{"compound": "low-density non-crystalline InGaZnO4 (mass density 5.24 g/cm³)", "system": "O atom (bonded to 1 In, 1 Ga and 2 Zn at 1.91 to 2.27 Å), sample 6, generated by quenching, no defect introduced", "method": "r²SCAN with semicore states", "remark": "such values missed their lab check; a learned potential made the glass", "¹⁷O C_Q [MHz]": -3.76}